Simulation summary

## B20 RuGe, (111) in-plane biaxial strain of +2%, no out-of-plane cell relaxation
DFT (PBEsol) results
energy relative to the unstrained cell: 15.70 meV/atom
mean in-plane stress, positive in tension: 8.529 GPa

## WMo5 (P2/m), -1.5% [100] uniaxial strain
EAM (force field) results
energy relative to the unstrained cell: 3.674 meV/atom
uniaxial stress, positive in tension: -5.090 GPa

## IrTe2 (C2/m), +2% equibiaxial strain in (001)
PET-MAD-S 1.6 (machine-learned potential) results
energy relative to the unstrained cell: 9.949 meV/atom
mean in-plane stress, positive in tension: 3.220 GPa

## TiO2 (Fd-3m), +1.2% biaxial strain in the (001) plane
DFT (PBEsol) results
energy relative to the unstrained cell: 1.237 meV/atom
mean in-plane stress, positive in tension: 0.748 GPa